| compound | space group | theory | remark | compression modulus [GPa] |
|---|---|---|---|---|
| Cs6OBr3Cl | No. 167 | DFT-PBEsol | - | 12 |
| HfSnS4 | Imma | PET-OMat-S+D3(BJ) (machine-learned potential) | - | 43 |
| NaCaLaI6 | P312 | PET-OMat-S+D3(BJ) (machine-learned potential) | - | 20 |
| Fe2CoNi | No. 63 | EAM (force field) | doubtful: it relaxed to a cell whose proportions differ from the given one's by over 8% | 157 |